Computed values

Within optPBE-vdW, alpha-SnS (Pnma) (-2% uniaxial strain along [001]) is found to have an E_strained − E_unstrained of 0.629 meV/atom and a longitudinal stress in uniaxial tension (+) or compression (−) of -0.348 GPa.

L10 NiFe (P4/mmm) (+2.4% shear strain between [001] and [100]) was studied in MACE-MPA-0 (machine-learned potential), where its E_strained − E_unstrained equals 2.354 meV/atom and its stress in shear equals 2.760 GPa.

Within r2SCAN meta-GGA, SrCaHf2N4 (P4mm) (+1.6% biaxial strain in the (001) plane, other dimensions held) is found to have an E_strained − E_unstrained of 7.395 meV/atom and an average in-plane normal stress (+ tensile, − compressive) of 4.424 GPa.

Within r2SCAN meta-GGA, sphalerite zinc telluride (-2.4% uniaxial strain parallel to [110]) is found to have an E_strained − E_unstrained of 3.817 meV/atom and a longitudinal stress in uniaxial tension (+) or compression (−) of -1.754 GPa.

Within PET-OMAD-S (machine-learned potential), monoclinic Si2S3O (C2, No. 5) (+3% biaxial strain parallel to (010)) is found to have an E_strained − E_unstrained of 8.779 meV/atom and an average in-plane normal stress (+ tensile, − compressive) of 2.214 GPa.

Within PET-OMAD-S (machine-learned potential), tetragonal AgCuIn2Se4 (I-4, No. 82) (+1.5% shear deformation between [001] and [100]) is found to have an E_strained − E_unstrained of 0.401 meV/atom and a stress in shear of 0.343 GPa.

Mg5ZnO6 (P4/mmm) (+1% biaxial strain in the (001) plane) was studied in DFT (PBEsol), where its E_strained − E_unstrained equals 1.639 meV/atom and its average in-plane normal stress (+ tensile, − compressive) equals 2.996 GPa.

orthorhombic MgZn3O4 (Cmmm, No. 65) (uniaxially strained by -3.6% along [100], zero transverse strain) was studied in rigid-ion Morse (force field), where its E_strained − E_unstrained equals 13.64 meV/atom and its longitudinal stress in uniaxial tension (+) or compression (−) equals -13.88 GPa.

Within r2SCAN meta-GGA, KRb3Ag4Se4 (I4mm) (+3.6% shear strain between [001] and [110]) is found to have an E_strained − E_unstrained of 1.095 meV/atom and a stress in shear of 0.350 GPa.

chalcopyrite CuInS2 (I-42d) (+1.5% biaxial strain in the (001) plane) was studied in SOGGA, where its E_strained − E_unstrained equals 1.888 meV/atom and its average in-plane normal stress (+ tensile, − compressive) equals 1.015 GPa.

Within MACE-MPA-0 (machine-learned potential), Ga3Al2As3P2 (Cm) (+1.5% shear strain between [001] and [010]) is found to have an E_strained − E_unstrained of 0.821 meV/atom and a stress in shear of 0.783 GPa.

Within PET-OMAD-S (machine-learned potential), Si2N2O (Cmc21) (-4.5% biaxial strain in the (010) plane, other dimensions held) is found to have an E_strained − E_unstrained of 47.31 meV/atom and an average in-plane normal stress (+ tensile, − compressive) of -14.18 GPa.

Within SG4, Cu3Au-type Pd3Sn (+0.75% biaxial strain parallel to (111)) is found to have an E_strained − E_unstrained of 1.653 meV/atom and an average in-plane normal stress (+ tensile, − compressive) of 2.249 GPa.

Within r2SCAN+D3(BJ), monoclinic Mo2ReSSe5 (Cm, No. 8) ((001) biaxial strain, ε∥ = -2.4%, ε⊥ = 0) (remark: doubtful: two programs disagree under rVV10) is found to have an E_strained − E_unstrained of 12.78 meV/atom.

Within r2SCAN meta-GGA, Zn2CdHgS3Se (Amm2) (+2.25% biaxial strain in the (100) plane) is found to have an E_strained − E_unstrained of 8.186 meV/atom and an average in-plane normal stress (+ tensile, − compressive) of 2.488 GPa.

Within PET-MAD-S 1.6 (machine-learned potential), triclinic Mg2AsP7 (P1, No. 1) ((001) biaxial strain, ε∥ = +2%, ε⊥ = 0) is found to have an E_strained − E_unstrained of 6.301 meV/atom and an average in-plane normal stress (+ tensile, − compressive) of 2.409 GPa.